{"formula": "H-terminated Si(001)-(2×1) with a subsurface Sn neighbour (one atom, just below the reaction site)", "case": "reaction H* + H* → H2(g) (recombinative desorption) at neighbouring atoms of two dimers in one row (Si-H and Si-H), 2.36 nm² slab cell", "xc": "HSE06-D3(BJ)//r2SCAN+rVV10", "remark": "not checked against measurements", "reaction energy ΔEr to the isolated products [eV]": 2.34, "ΔE_rxn (adsorbed products, before desorption) [eV]": 2.27, "desorption energy of the volatile product [eV]": 0.07}
{"formula": "B3-type GaN:Hf with cation-site occupancies of 18.8% Hf and 6.25% compensating vacancies", "case": "cell and ions relaxed to zero stress, single Ga₃₆Hf₉N₄₈ SQS cell", "xc": "r2SCAN+rVV10", "Bader charge of Ga (average) [e]": 1.64, "Bader charge of Hf (average) [e]": 2.33, "Bader charge of N (average) [e]": -1.67}
{"formula": "cuprite (Cu₂O)", "case": "Zn_Cu defect", "xc": "DD-RSH-CAM", "remark": "this charge state isn't settled", "nearest-neighbour distance dNN of Zn (neighbour: O), charge +1 [Å]": 1.85, "off-center distance of the Zn dopant, charge state +1 [Å]": 0.15, "nearest-neighbour distance dNN of Zn (neighbour: O), charge 0 [Å]": 1.95, "off-center distance of the Zn dopant, charge state 0 [Å]": 0.55}
{"formula": "one adsorbed Ir atom on an Co(10-10) substrate", "xc": "transition-state theory on RPBE", "remark": "the same calculation in r2SCAN+rVV10 missed its lab check on barriers; only a scale, as the barrier is under 3 kT", "hopping rate per path in the easiest direction at 100 °C [s⁻¹]": 1.6e+11, "hopping rate per path in the easiest direction at 250 °C [s⁻¹]": 3.5e+11, "hopping rate per path in the easiest direction at 400 °C [s⁻¹]": 5.3e+11}
{"formula": "bare W(110) surface", "case": "H2O adsorbed on a full inhibitor layer of bis(dimethylamino)dimethylsilane (bound by SiMe2(NMe2)2 → SiC4H12N* + C2H6N*; 1.3 per nm²), supercell area 1.48 nm², p_gas = 10 Pa", "xc": "transition-state theory on rev-vdW-DF2//r2SCAN+rVV10", "remark": "r2SCAN+rVV10 missed its lab check on layers' densities and losses", "base-10 logarithm of the equilibrium fractional coverage of the intact adsorbate at 250 °C, without reactions": -10.4}
{"formula": "reaction Ir(CH2CHCHCH2)Cp(g) + 81/8 O2(g) → Ir(s) + 9 CO2(g) + 13/4 H2(g) + 9/4 H2O(g)", "xc": "rev-vdW-DF2", "remark": "this method missed its lab check, putting depositions too far uphill", "reaction energy (electronic) [eV]": -42.67, "Gibbs free energy change at 200 °C for gaseous reactants and products each at 1 bar [eV]": -44.66, "Gibbs free energy change at 300 °C for gaseous reactants and products each at 1 bar [eV]": -45.03, "Gibbs free energy change at 400 °C for gaseous reactants and products each at 1 bar [eV]": -45.41}
{"formula": "barium copper phosphide (BaCu₈P₄)", "sg": "I4/m", "case": "r2SCAN-relaxed structure", "xc": "LAK + Boltzmann transport with a constant mean free path", "remark": "the same calculation in r2SCAN missed its lab check; so anisotropic that a polycrystal's value can lie far from the mean", "ordinary Hall coefficient R0 at 295 K in a weak field parallel to a (negative for electron-like carriers) [×10⁻¹⁰ m³/C]": 4.12, "low-field ordinary RH (295 K, H ∥ c) [×10⁻¹⁰ m³/C]": 3.27, "directional mean of the ordinary Hall coefficient for ωcτ ≪ 1 at 295 K (RH < 0 for electrons) [×10⁻¹⁰ m³/C]": 3.84}
{"formula": "H in-diffusion at Si-terminated CoSi₂(111)", "case": "H coverage 2.0 atoms/nm², from the most stable subsurface site up to 2.58 Å deep to the most stable site at 2.58–5.16 Å depth, tunneling neglected", "xc": "BEEF-vdW + harmonic transition-state theory on rescaled rev-vdW-DF2 geometries and vibrations", "remark": "not checked against measurements; the thin clean slab is slightly more stable with its upper planes slid", "log10 k (k in s⁻¹) at 200 °C": 10.8, "log10 k (k in s⁻¹) at 300 °C": 11.3, "log10 k (k in s⁻¹) at 400 °C": 11.6}